Experimentally, Pt3Si (phase not stated) has a formation enthalpy of -211 kJ/mol (298 K). According to SCAN, Pt<sub>3</sub>Si (Pm-3m) has an E<sub>f</sub> of -0.40 eV/atom.
At the MACE-MPA-0+D3(BJ) (machine-learned potential) level, C<sub>4</sub>H<sub>5</sub>NO<sub>4</sub>S (P-1) shows a shear modulus (VRH average) of 7.97 GPa, an E<sub>VRH</sub> of 21.07 GPa and a ν<sub>H</sub> of 0.322.